Simulation summary

Calculations on ScGaN$_2$ (Cm) (-0.75% equibiaxial strain in (001)) with PET-OMat-S (machine-learned potential) yield a V/N of 12.9 Å^3/atom.